AuN2Se (P-1) was studied in r²SCAN+D3(BJ) (remark: doubtful), where its hole effective mass m_h* harmonically averaged over directions equals 1.791 m0.